Calculated properties

Q: What does detailed balance with unit sticking on rev-vdW-DF2 give for the Si-terminated MoSi2(10-11) slab (hexagonal bulk structure) with SiFI3 adsorbed (remark: this method missed its lab check on binding energies)?
A: The log₁₀ of the desorption rate coefficient in s⁻¹ at 200 °C is 10.7, the log₁₀ of the desorption rate coefficient in s⁻¹ at 300 °C is 11.7 and the log₁₀ of the desorption rate coefficient in s⁻¹ at 400 °C is 12.5.

Task: estimate the detailed balance with unit sticking on optB88-vdW//rev-vdW-DF2 result for CH3CHCH2 adspecies on the Si termination of tetragonal WSi2(112) (remark: the same calculation in rev-vdW-DF2 missed its lab check on binding energies).
Answer: log₁₀ of the desorption rate coefficient in s⁻¹ at 200 °C 4.5, log₁₀ of the desorption rate coefficient in s⁻¹ at 300 °C 6.8 and log₁₀ of the desorption rate coefficient in s⁻¹ at 400 °C 8.4

Task: estimate the detailed balance with unit sticking on rev-vdW-DF2 result for Al(CH3CH(CH2)CH3)2(acac) on Al/Rh-terminated RhAl(110) (acac: acetylacetonate) (remark: this method missed its lab check on binding energies).
Answer: log₁₀ of the desorption rate coefficient in s⁻¹ at 200 °C 2.2, log₁₀ of the desorption rate coefficient in s⁻¹ at 300 °C 5.6 and log₁₀ of the desorption rate coefficient in s⁻¹ at 400 °C 7.9

Task: estimate the detailed balance with unit sticking on r²SCAN+rVV10//rev-vdW-DF2 result for AlF/Al3Ti(110) (Al-terminated) (remark: the same calculation in rev-vdW-DF2 missed its lab check on binding energies).
Answer: log₁₀ of the desorption rate coefficient in s⁻¹ at 200 °C -8.6, log₁₀ of the desorption rate coefficient in s⁻¹ at 300 °C -4.5 and log₁₀ of the desorption rate coefficient in s⁻¹ at 400 °C -1.6

Task: estimate the detailed balance with unit sticking on rev-vdW-DF2 result for HCl adsorbed on Al/Co-terminated CoAl(110) (remark: this method missed its lab check on binding energies).
Answer: log₁₀ of the desorption rate coefficient in s⁻¹ at 200 °C 11.4, log₁₀ of the desorption rate coefficient in s⁻¹ at 300 °C 11.8 and log₁₀ of the desorption rate coefficient in s⁻¹ at 400 °C 12.0

Task: estimate the detailed balance with unit sticking on r²SCAN+rVV10//rev-vdW-DF2 result for H2* on Pt(111) (remark: the same calculation in rev-vdW-DF2 missed its lab check on binding energies).
Answer: log₁₀ of the desorption rate coefficient in s⁻¹ at 200 °C 11.4, log₁₀ of the desorption rate coefficient in s⁻¹ at 300 °C 11.4 and log₁₀ of the desorption rate coefficient in s⁻¹ at 400 °C 11.3

Task: estimate the detailed balance with unit sticking on r²SCAN+rVV10//rev-vdW-DF2 result for CH3CH2CH3/NiSi2(111) (Si-terminated) (remark: the same calculation in rev-vdW-DF2 missed its lab check on binding energies).
Answer: log₁₀ of the desorption rate coefficient in s⁻¹ at 200 °C 12.5, log₁₀ of the desorption rate coefficient in s⁻¹ at 300 °C 12.9 and log₁₀ of the desorption rate coefficient in s⁻¹ at 400 °C 13.1

Q: What does detailed balance with unit sticking on r²SCAN+rVV10//rev-vdW-DF2 give for CH3CCH/Mo3Si(110) (Si-terminated) (remark: the same calculation in rev-vdW-DF2 missed its lab check on binding energies)?
A: The log₁₀ of the desorption rate coefficient in s⁻¹ at 200 °C is -6.4, the log₁₀ of the desorption rate coefficient in s⁻¹ at 300 °C is -2.2 and the log₁₀ of the desorption rate coefficient in s⁻¹ at 400 °C is 0.7.

Q: What does detailed balance with unit sticking on rev-vdW-DF2 give for H2O adsorbed on Al-terminated Al3Ta(110) (remark: this method missed its lab check on binding energies)?
A: The log₁₀ of the desorption rate coefficient in s⁻¹ at 200 °C is 9.9, the log₁₀ of the desorption rate coefficient in s⁻¹ at 300 °C is 10.7 and the log₁₀ of the desorption rate coefficient in s⁻¹ at 400 °C is 11.3.

Task: estimate the detailed balance with unit sticking on rev-vdW-DF2 result for CuCl* on Cu(111) (remark: this method missed its lab check on binding energies).
Answer: log₁₀ of the desorption rate coefficient in s⁻¹ at 200 °C -9.6, log₁₀ of the desorption rate coefficient in s⁻¹ at 300 °C -5.2 and log₁₀ of the desorption rate coefficient in s⁻¹ at 400 °C -2.2

Task: estimate the detailed balance with unit sticking on optB88-vdW//rev-vdW-DF2 result for cod adsorbed on Rh(211) (cod: 1,5-cyclooctadiene) (remark: the same calculation in rev-vdW-DF2 missed its lab check on binding energies).
Answer: log₁₀ of the desorption rate coefficient in s⁻¹ at 200 °C -10.1, log₁₀ of the desorption rate coefficient in s⁻¹ at 300 °C -5.2 and log₁₀ of the desorption rate coefficient in s⁻¹ at 400 °C -1.8

Task: estimate the detailed balance with unit sticking on rev-vdW-DF2 result for BHCl2* on Mo(111) (remark: this method missed its lab check on binding energies).
Answer: log₁₀ of the desorption rate coefficient in s⁻¹ at 200 °C -9.4, log₁₀ of the desorption rate coefficient in s⁻¹ at 300 °C -4.9 and log₁₀ of the desorption rate coefficient in s⁻¹ at 400 °C -1.8